Calculated properties

formula  symmetry  case  theory  calculated bandgap [eV]
lanthanum yttrium sulfide (LaYS$_3$)  P2$_1$/m, monoclinic  (010)-oriented surface, thickness t = 11.9 Å  DFT-HSE06  2.3